compound, case, method, remark, "ETS(covered) − ETS(clean), both relative to the gas phase [eV]"
reaction Ir(C2H4)2(acac)* → Ir(C2H4)(acac)* + C2H4* on Ir(111) precovered with 23.0 B per nm², "1.61 nm² cell, acac: acetylacetonate", optB88-vdW//rev-vdW-DF2, the same calculation in rev-vdW-DF2 missed its lab check on clean surfaces' barriers; the layer has a lower arrangement that the search missed; the search may have missed a lower arrangement of the layer; DFT didn't follow the whole path; the clean surface's value is doubtful; it binds differently on the clean surface, 0.17
the reaction HCOOH* → COOH* + H* on Ru(0001) precovered with 1.3 dmpd per nm², "1.59 nm² cell, dmpd: 2,4-dimethylpentadienyl", r²SCAN+rVV10//rev-vdW-DF2, the same calculation in rev-vdW-DF2 missed its lab check on clean surfaces' barriers; the saddle has no imaginary mode on a rigid slab; the clean surface's cell may differ in width, 0.22
reaction RhCp(CO)2* → Rh(CO)2* + (Cp)* on Rh(211) precovered with 11.2 H per nm², slab cell with a surface area of 1.78 nm², r²SCAN+rVV10//rev-vdW-DF2, "the same calculation in rev-vdW-DF2 missed its lab check on clean surfaces' barriers; only an estimate, as no saddle converged; the slab's lower magnetic state isn't used; the clean surface's value is doubtful", 1.48
formation of CH₃CH(CH₃)O* and H* from CH₃CH(CH₃)OH* on the Mo(110) slab with EtCp preadsorbed at a surface density of 2.3 nm⁻², slab cell with a surface area of 1.75 nm², RPBE//rev-vdW-DF2, the clean surface's cell may differ in width, 0.80